DFT results

optB88-vdW predicts that H3SBr (R3m, #160) (+1.5% [1-100] uniaxial strain) has a lowest zone-center optical phonon frequency (negative if imaginary) of 120.8 cm^-1.

r2SCAN+rVV10 predicts that Ge4SnSSe4 (R3m, #160) has a computed lowest direct bandgap of 0.433 eV.